Calculated properties

Calculations on Ga1 In1 Se3 Te1 Zn1 (P1) with PBEsol yield an E_form of -0.5 eV/atom. Calculations on Cu4HfTe4 (I-42m) with PET-OMAD-S (machine-learned potential) yield an E_form of -0.2 eV/atom. Calculations on the silver hafnium niobium oxide AgHfNbO5 (C2/c) with BLYP yield an E_form of -2.7 eV/atom. With r2SCAN, we obtain for the Fe-Ni-Cu compound FeNiCu2 (P4mm) an E_form of 0.0 eV/atom.